DD-PBE0 on HSE06 geometries gives a Vac<sub>N</sub> center in aluminum nitride (charge -2, spin 1/2, about Cs symmetry, nucleus: Al with 3 N at 1.93 to 1.96 Å, 2.74 Å from the atom with the most spin) a quadrupole coupling eQVzz/h of ²⁷Al of -9.26 MHz and a net spin on the atom (in its Voronoi cell) of 0.071 electrons.